1. bare Ru(0001) surface, pentakis(dimethylamido)tantalum adsorbed on a full inhibitor layer of acetic acid (bound by AcOH → C2H3O2* + ½ H2; 7.6 per nm²), less one molecule per cell,, 1.57 nm² cell: transition-state theory on optB88-vdW//r2SCAN+rVV10 (remark: not checked against measurements; with estimated vibrations) log10 k$_{des}$ (k$_{des}$ in s⁻¹) for desorption of the intact molecule at 150 °C 11.3, log10 k$_{des}$ (k$_{des}$ in s⁻¹) for desorption of the intact molecule at 250 °C 12.9
2. bare TiN(100), ZrCl4 adsorbed on a full inhibitor layer of butanethiol (bound by BuSH → C4H9S* + ½ H2; 5.6 per nm²), less one molecule per cell,, 1.78 nm² cell: transition-state theory on optB88-vdW//r2SCAN+rVV10 (remark: not checked against measurements; its electronic state is in doubt; the reference layer relaxed to a lower form; with estimated vibrations) log10 k$_{des}$ (k$_{des}$ in s⁻¹) for desorption of the intact molecule at 150 °C 11.7, log10 k$_{des}$ (k$_{des}$ in s⁻¹) for desorption of the intact molecule at 250 °C 12.6
3. α-cristobalite SiO$_{2}$(101) slab with 4.9 Si-H terminations per nm² of surface, (dimethylamino)trimethylsilane adsorbed, 1.63 nm² cell: transition-state theory on optB88-vdW//r2SCAN+rVV10 (remark: not checked against measurements) log10 k$_{des}$ (k$_{des}$ in s⁻¹) for desorption of the intact molecule at 150 °C 11.3, log10 k$_{des}$ (k$_{des}$ in s⁻¹) for desorption of the intact molecule at 250 °C 12.4
4. bare W(110) surface, tetrakis(dimethylamido)molybdenum adsorbed on a full inhibitor layer of acetic acid (bound by AcOH → C2H3O2* + ½ H2; 7.4 per nm²), 1.48 nm² cell: transition-state theory on optB88-vdW//r2SCAN+rVV10 (remark: not checked against measurements; with estimated vibrations) log10 k$_{des}$ (k$_{des}$ in s⁻¹) for desorption of the intact molecule at 150 °C 11.4, log10 k$_{des}$ (k$_{des}$ in s⁻¹) for desorption of the intact molecule at 250 °C 12.8
5. a-HfO$_{2}$ (6.7 OH/nm²), inhibitor layer of pyridine (bound by pyridine → pyridine*), 1.19 nm² cell, 0.8 molecules per nm²: transition-state theory on ωB97M-V//r2SCAN+rVV10 (remark: r2SCAN+rVV10 missed its lab check on layers' densities and losses; one patch of a glass that a learned potential made; this layer may not form) log10 k$_{des}$ (k$_{des}$ in s⁻¹) for desorption of the intact molecule at 150 °C 1.0, log10 k$_{des}$ (k$_{des}$ in s⁻¹) for desorption of the intact molecule at 250 °C 4.1, log10 k$_{des}$ (k$_{des}$ in s⁻¹) for desorption of the intact molecule at 350 °C 6.2, log10 k$_{des}$ (k$_{des}$ in s⁻¹) for desorption of the intact molecule at 450 °C 7.6
6. non-crystalline Si$_{3}$N$_{4}$ with 4.3 surface NH$_{2}$ and 4.3 surface NH per square nanometer, tetrakis(dimethylamido)hafnium adsorbed on a full inhibitor layer of acetylacetone (enol) (bound by Hacac + NH2* → C5H7O2* + NH3; 3.4 per nm²), less one molecule per cell,, 1.16 nm² cell: transition-state theory on ωB97M-V//r2SCAN+rVV10 (remark: not checked against measurements; one patch of a glass that a learned potential made; the slab has a lower form; with estimated vibrations) log10 k$_{des}$ (k$_{des}$ in s⁻¹) for desorption of the intact molecule at 150 °C 11.1
7. Si(100)-(2×1) with two H per dimer, one on each dimer atom, MoO2Cl2 adsorbed on a full inhibitor layer of butylphosphonic acid (bound by BuPO3H2 + H* → PC4H10O3* + H2; 5.1 per nm²), 1.18 nm² cell: transition-state theory on HSE06-D3(BJ)//r2SCAN+rVV10 (remark: not checked against measurements; with estimated vibrations) log10 k$_{des}$ (k$_{des}$ in s⁻¹) for desorption of the intact molecule at 250 °C 13.0
8. a-Al$_{2}$O$_{3}$ (7.2 OH/nm²), tetrakis(dimethylamido)hafnium adsorbed on a full inhibitor layer of acetic acid (bound by AcOH + OH* → C2H3O2* + H2O; 5.4 per nm²), 1.11 nm² cell: transition-state theory on HSE06-D3(BJ)//r2SCAN+rVV10 (remark: not checked against measurements; one patch of a glass that a learned potential made; the reference layer relaxed to a lower form; the slab has a lower form; with estimated vibrations) log10 k$_{des}$ (k$_{des}$ in s⁻¹) for desorption of the intact molecule at 150 °C 12.7
9. bare Cu(111) surface, H2 adsorbed on a full inhibitor layer of methanethiol (bound by MeSH → CH3S* + ½ H2; 6.1 per nm²), 1.48 nm² cell: transition-state theory on optB88-vdW//r2SCAN+rVV10 (remark: r2SCAN+rVV10 missed its lab check on layers' densities and losses) log10 k$_{des}$ (k$_{des}$ in s⁻¹) for desorption of the intact molecule at 150 °C 12.9, log10 k$_{des}$ (k$_{des}$ in s⁻¹) for desorption of the intact molecule at 250 °C 12.9, log10 k$_{des}$ (k$_{des}$ in s⁻¹) for desorption of the intact molecule at 350 °C 12.9, log10 k$_{des}$ (k$_{des}$ in s⁻¹) for desorption of the intact molecule at 450 °C 12.8